Sc3Hf2Sb3 [P63/mcm]; r2SCAN+rVV10; elongation of the crystal's equilibrium form 1.04; equilibrium crystal shape (ECS) flatness 1; percentage area of the main crystallographic form in the equilibrium habit 45 %; area-averaged γ of the equilibrium crystal shape (ECS) 1.447 J/m^2; ΔE_f (5 nm particle) -0.589 eV atom⁻¹; sphericity Ψ of the equilibrium particle shape 0.94
Zr4Ta2C5 [C2/m]; r²SCAN; elongation of the crystal's equilibrium form 1.04; equilibrium crystal shape (ECS) flatness 1; percentage area of the main crystallographic form in the equilibrium habit 65.5 %; area-averaged γ of the equilibrium crystal shape (ECS) 1.96 J/m^2; ΔE_f (5 nm particle) -0.681 eV atom⁻¹; sphericity Ψ of the equilibrium particle shape 0.82
cristobalite-type BAsO4 [I-4]; r²SCAN; elongation of the crystal's equilibrium form 1.243; equilibrium crystal shape (ECS) flatness 1; percentage area of the main crystallographic form in the equilibrium habit 55 %; area-averaged γ of the equilibrium crystal shape (ECS) 0.70 J/m^2; ΔE_f (5 nm particle) -1.737 eV atom⁻¹; sphericity Ψ of the equilibrium particle shape 0.89
TlSc4S3 [P6_3/mmc]; r²SCAN; elongation of the crystal's equilibrium form 1.32; equilibrium crystal shape (ECS) flatness 1; percentage area of the main crystallographic form in the equilibrium habit 34 %; area-averaged γ of the equilibrium crystal shape (ECS) 1.01 J/m^2; ΔE_f (5 nm particle) -1.536 eV atom⁻¹; sphericity Ψ of the equilibrium particle shape 0.93
ScGeO [P4/nmm]; r²SCAN; elongation of the crystal's equilibrium form 1.03; equilibrium crystal shape (ECS) flatness 1; percentage area of the main crystallographic form in the equilibrium habit 71 %; area-averaged γ of the equilibrium crystal shape (ECS) 0.92 J/m^2; ΔE_f (5 nm particle) -2.136 eV atom⁻¹; sphericity Ψ of the equilibrium particle shape 0.91
beta-Nb2N; r²SCAN; elongation of the crystal's equilibrium form 1.08; equilibrium crystal shape (ECS) flatness 1; percentage area of the main crystallographic form in the equilibrium habit 47 %; area-averaged γ of the equilibrium crystal shape (ECS) 2.59 J/m^2; ΔE_f (5 nm particle) -0.777 eV atom⁻¹; sphericity Ψ of the equilibrium particle shape 0.95
RuSn [P2_13]; r²SCAN (remark: with most of the surface rearranged); elongation of the crystal's equilibrium form 1; equilibrium crystal shape (ECS) flatness 1; area-averaged γ of the equilibrium crystal shape (ECS) 1.383 J/m^2; ΔE_f (5 nm particle) 0.154 eV atom⁻¹; sphericity Ψ of the equilibrium particle shape 0.93
MoMnB2 [Amm2]; r²SCAN; elongation of the crystal's equilibrium form 1.02; equilibrium crystal shape (ECS) flatness 1; percentage area of the main crystallographic form in the equilibrium habit 50 %; area-averaged γ of the equilibrium crystal shape (ECS) 2.82 J/m^2; ΔE_f (5 nm particle) -0.272 eV atom⁻¹; sphericity Ψ of the equilibrium particle shape 0.93
Sr2Pt2Si [C2/c]; r2SCAN+rVV10; elongation of the crystal's equilibrium form 1.1; equilibrium crystal shape (ECS) flatness 1.03; percentage area of the main crystallographic form in the equilibrium habit 25 %; area-averaged γ of the equilibrium crystal shape (ECS) 0.945 J/m^2; ΔE_f (5 nm particle) -0.767 eV atom⁻¹; sphericity Ψ of the equilibrium particle shape 0.95
Sr5Ag2O8 [I4/mmm]; r²SCAN; elongation of the crystal's equilibrium form 1; equilibrium crystal shape (ECS) flatness 1.53; percentage area of the main crystallographic form in the equilibrium habit 75 %; area-averaged γ of the equilibrium crystal shape (ECS) 0.91 J/m^2; ΔE_f (5 nm particle) -2.005 eV atom⁻¹; sphericity Ψ of the equilibrium particle shape 0.887
Mn2Ru4GaGe [R-3m]; r²SCAN; elongation of the crystal's equilibrium form 1.01; equilibrium crystal shape (ECS) flatness 1; percentage area of the main crystallographic form in the equilibrium habit 37 %; area-averaged γ of the equilibrium crystal shape (ECS) 2.41 J/m^2; ΔE_f (5 nm particle) -0.104 eV atom⁻¹; sphericity Ψ of the equilibrium particle shape 0.95
Pd6S [P-31c]; r2SCAN+rVV10; elongation of the crystal's equilibrium form 1; equilibrium crystal shape (ECS) flatness 1; percentage area of the main crystallographic form in the equilibrium habit 26 %; area-averaged γ of the equilibrium crystal shape (ECS) 1.61 J/m^2; ΔE_f (5 nm particle) 0.037 eV atom⁻¹; sphericity Ψ of the equilibrium particle shape 0.97
Ti6SiN4 [Cmcm]; r²SCAN; elongation of the crystal's equilibrium form 1.31; equilibrium crystal shape (ECS) flatness 1.051; percentage area of the main crystallographic form in the equilibrium habit 56 %; area-averaged γ of the equilibrium crystal shape (ECS) 1.78 J/m^2; ΔE_f (5 nm particle) -1.446 eV atom⁻¹; sphericity Ψ of the equilibrium particle shape 0.86
Zr3Ta3N [Fd-3m]; r²SCAN; elongation of the crystal's equilibrium form 1; equilibrium crystal shape (ECS) flatness 1; percentage area of the main crystallographic form in the equilibrium habit 47 %; area-averaged γ of the equilibrium crystal shape (ECS) 1.974 J/m^2; ΔE_f (5 nm particle) -0.235 eV atom⁻¹; sphericity Ψ of the equilibrium particle shape 0.96
Sc9Te2 [Cmc2_1]; r2SCAN+rVV10; elongation of the crystal's equilibrium form 1.03; equilibrium crystal shape (ECS) flatness 1.16; percentage area of the main crystallographic form in the equilibrium habit 23 %; area-averaged γ of the equilibrium crystal shape (ECS) 1.265 J/m^2; ΔE_f (5 nm particle) -0.283 eV atom⁻¹; sphericity Ψ of the equilibrium particle shape 0.95
Gd3Ga [Pm-3m]; r²SCAN (remark: with most of the surface rearranged); elongation of the crystal's equilibrium form 1; equilibrium crystal shape (ECS) flatness 1; percentage area of the main crystallographic form in the equilibrium habit 44 %; area-averaged γ of the equilibrium crystal shape (ECS) 0.921 J/m^2; ΔE_f (5 nm particle) -0.111 eV atom⁻¹; sphericity Ψ of the equilibrium particle shape 0.96
HgSnS [P21/m]; r2SCAN+rVV10; elongation of the crystal's equilibrium form 1.62; equilibrium crystal shape (ECS) flatness 1.04; percentage area of the main crystallographic form in the equilibrium habit 25 %; area-averaged γ of the equilibrium crystal shape (ECS) 0.293 J/m^2; ΔE_f (5 nm particle) -0.190 eV atom⁻¹; sphericity Ψ of the equilibrium particle shape 0.91
CaZnGa3 [I-4m2]; r2SCAN+rVV10; elongation of the crystal's equilibrium form 1.07; equilibrium crystal shape (ECS) flatness 1; percentage area of the main crystallographic form in the equilibrium habit 45 %; area-averaged γ of the equilibrium crystal shape (ECS) 1.096 J/m^2; ΔE_f (5 nm particle) -0.282 eV atom⁻¹; sphericity Ψ of the equilibrium particle shape 0.95
Ba2GeO4 [Pna2_1]; r²SCAN; elongation of the crystal's equilibrium form 1.042; area-averaged γ of the equilibrium crystal shape (ECS) 0.78 J/m^2
Sr2MnSi2O7 [P-421m]; r2SCAN+U+rVV10; elongation of the crystal's equilibrium form 1; equilibrium crystal shape (ECS) flatness 1.28; percentage area of the main crystallographic form in the equilibrium habit 37 %; area-averaged γ of the equilibrium crystal shape (ECS) 1.21 J/m^2; ΔE_f (5 nm particle) -2.997 eV atom⁻¹; sphericity Ψ of the equilibrium particle shape 0.95
La2Si3O9 [P63/m]; r²SCAN; elongation of the crystal's equilibrium form 1.38; equilibrium crystal shape (ECS) flatness 1; percentage area of the main crystallographic form in the equilibrium habit 37 %; area-averaged γ of the equilibrium crystal shape (ECS) 1.02 J/m^2; ΔE_f (5 nm particle) -3.229 eV atom⁻¹; sphericity Ψ of the equilibrium particle shape 0.95
Sc2BiO [P4/nmm]; r2SCAN+rVV10; elongation of the crystal's equilibrium form 1; equilibrium crystal shape (ECS) flatness 1.336; percentage area of the main crystallographic form in the equilibrium habit 32 %; area-averaged γ of the equilibrium crystal shape (ECS) 0.95 J/m^2; ΔE_f (5 nm particle) -1.906 eV atom⁻¹; sphericity Ψ of the equilibrium particle shape 0.91
ZrMoP [P-62m]; r²SCAN; elongation of the crystal's equilibrium form 1; equilibrium crystal shape (ECS) flatness 1.02; percentage area of the main crystallographic form in the equilibrium habit 49.7 %; area-averaged γ of the equilibrium crystal shape (ECS) 2.32 J/m^2; ΔE_f (5 nm particle) -0.785 eV atom⁻¹; sphericity Ψ of the equilibrium particle shape 0.96
TaO [Pm-3m]; r²SCAN; elongation of the crystal's equilibrium form 1; equilibrium crystal shape (ECS) flatness 1; percentage area of the main crystallographic form in the equilibrium habit 51.5 %; area-averaged γ of the equilibrium crystal shape (ECS) 2.00 J/m^2; ΔE_f (5 nm particle) -1.961 eV atom⁻¹; sphericity Ψ of the equilibrium particle shape 0.92